Calculated properties

Task: estimate the r2SCAN+rVV10 result for CaMgAsH [P4/nmm].
Answer: net moment 0.00 μB per atom